Calculations on ZrSSe stacked AbC BaC on a SnS2 layer, its Se side down and S side up (Se-Zr-S) (site order bottom to top, uppercase = anion, coherently strained layers) with r2SCAN+rVV10 (remark: not checked against measurements) yield an energy relative to AbC AcB stacking of -9.55 meV per unit cell, an interlayer spacing between the facing atomic planes of 3.077 Å, an electrostatic potential step (vacuum above minus below) of -3.0 mV, an interlayer shear mode of rigid layers of 18.2 cm-1, an interlayer breathing mode of rigid layers of 33.5 cm-1 and an electron transfer from the lower layer to the upper of 0.39 ×10¹² cm⁻².